Simulation summary

Ta2NbWC3 (space group R3m) was studied in SCAN+rVV10, where its electronic density of states near the Fermi level (within about 0.4 eV) equals 0.353 states/eV per atom.